Computed values

NbRe in Cmmm, dilute Yb solute by r2SCAN -> enthalpy of solution of Yb 1.34 eV, dissolution energy of ytterbium at saturation 1.45 eV, V(cell with one Yb solute) − V(pristine cell) 2.9 Å^3